First-principles data

Q: What does PBE give for Cd3 Mg1 O8 Zn4 (P3m1) (under biaxial strain of +0.75% in the (0001) plane)?
A: The unit-cell parameter a is 3.423 Å, the cell length c is 22.29 Å, the D_calc is 5.516 g/cc, the avg. NN distance r_NN is 2.033 Å, the shortest Zn–neighbor distance in the first coordination shell is 1.978 Å and the longest center-to-vertex distance in the Zn coordination polyhedron is 2.064 Å.

Task: estimate the PBE result for Ga2 In2 Se1 Te3 (Fmm2) (pressurized to 3 GPa).
Answer: unit-cell parameter a 6.583 Å, unit cell dimension b 11.44 Å, cell length c 11.56 Å, D_calc 6.338 g/cc, avg. NN distance r_NN 2.743 Å and shortest Ga–neighbor distance in the first coordination shell 2.457 Å

Task: estimate the PBEsol result for Al8 Co1 Cu3 (C2) (under biaxial strain of +0.5% in the (001) plane).
Answer: unit-cell parameter a 7.604 Å, unit cell dimension b 6.000 Å, cell length c 7.678 Å, D_calc 4.527 g/cc, avg. NN distance r_NN 2.451 Å and shortest Al–neighbor distance in the first coordination shell 2.454 Å

Q: What does r2SCAN give for Hf3 N5 Zr2 (C2/m)?
A: The unit-cell parameter a is 10.65 Å, the unit cell dimension b is 3.205 Å, the cell length c is 7.897 Å, the D_calc is 11.16 g/cc, the avg. NN distance r_NN is 2.244 Å and the lattice parameter β (conventional cell) is 119.6 °.